Crystal  Symmetry  Functional  Computed band gap [eV]
Mg3Hf3Ni5Pd  Cmm2  SOGGA  0.00
monoclinic Ta₂RuCN₂  Pm  HSE03+SOC  0.00